ZrTaO4 (P2_1/c, No. 14) was studied in DFT-LDA, where its density of states within about 0.4 eV of the Fermi level equals 0.465 states/eV per atom.

Within BLYP+SOC, the (001) surface of MnSi2 (I4/mmm) (3.7 Å film) (remark: doubtful: it includes the strain energy of another functional's geometry) is found to have a surface energy of 1.01 J/m².